Calculated properties

Calculations on CrTiF6 in R-3, rhombohedral with PBEsol yield a mass density of 3.497 g cm⁻³, a mean nearest-neighbour (NN) spacing of 1.926 Å, a cell length a of 5.100 Å, a unit-cell edge length c of 13.52 Å and an average distance from the Ti site to its 6 nearest neighbors of 1.921 Å. Calculations on MoCoGe in Pnma, orthorhombic (at 6 GPa) with PBEsol+DMFT yield a largest lasting magnetic moment of any d shell in the paramagnetic regime of 0.245 μ_B, a largest instantaneous d-shell moment m_inst of 1.789 μ_B and a mass enhancement m*/m of 1.338. Calculations on Ta2Al3 in I4/mmm with RPA@r²SCAN yield a formation energy of -0.1 eV atom⁻¹. Measurements on Ta2Al3 (phase not stated) find a formation enthalpy of -94.6 kJ/mol (298 K, Knudsen effusion mass spectrometry). Calculations on Ru2IrO6 in P-3m1 with MACE-MPA-0 (machine-learned potential) yield a single-crystal elastic constant C44 of 163.8 GPa, a Poisson's ratio from the Hill-averaged bulk and shear moduli of 0.332, a polycrystalline longitudinal sound velocity of 7.162 km s⁻¹, a polycrystalline shear wave velocity of 3.590 km s⁻¹ and a θ_D from elastic constants of 560.2 K. With r²SCAN, we obtain for B4BiAsSb2 in Amm2, orthorhombic (-1.6% biaxial strain in the (001) plane) a median energy of optical transitions of 4.916 eV, a strain energy per atom of 6.587 meV per atom and a ⟨σ_∥⟩ (tension positive) of -3.767 GPa. Calculations on B19 MoRh (+2.4% uniaxial strain along [100]) with PET-MAD-S 1.6 (machine-learned potential) yield a strain energy per atom of 9.721 meV per atom and a longitudinal stress in uniaxial tension (+) or compression (−) of 8.957 GPa. With GW (G0W0 from r²SCAN), we obtain for C22H10Cl4N2 in P-1 (at 3 GPa) a calculated direct gap E_g,dir of 2.963 eV. Calculations on Y2ScAlO6 in R-3, rhombohedral with SevenNet-l3i5 (machine-learned potential) yield a G_Hill of 68.33 GPa, a VRH Young's modulus of 176.4 GPa, a single-crystal elastic constant C11 of 301.9 GPa, a single-crystal elastic constant C12 of 131.4 GPa, a single-crystal elastic constant C13 of 52.74 GPa and a single-crystal elastic constant C33 of 224.9 GPa.